DFT results

Within r²SCAN, Ge-doped MgZnO2 (Pmc2₁), 12.5% Ge_Mg, 2.6×10²¹ cm⁻³ (ordered alloy, periodic array of neutral dopants, at the undoped r2SCAN lattice, site symmetry m) (remark: not checked against measurements; the host is distorted throughout the cell) is found to have a mean nearest-neighbor distance of Ge of 2.162 Å, a shortest nearest-neighbor distance of Ge of 1.928 Å, a longest nearest-neighbor distance of Ge of 2.847 Å, a displacement of Ge from the lattice site of 0.07 Å and a mean nearest-neighbor distance of the replaced atom in the undoped host of 1.964 Å.
Ge-substituted 2H-MoSe2 (P63/mmc, 2.08% of Se replaced, N_Ge = 6.7×10²⁰ cm⁻³) (layered bulk, q = 0 dopants in a periodic supercell, cell fixed at the host r2SCAN+rVV10 lattice, dopant site 3m) was studied in r²SCAN+rVV10 (remark: not checked against measurements), where its mean nearest-neighbor distance of Ge equals 2.465 Å, its displacement of Ge from the lattice site equals 0.24 Å and its mean nearest-neighbor distance of the replaced atom in the undoped host equals 2.530 Å.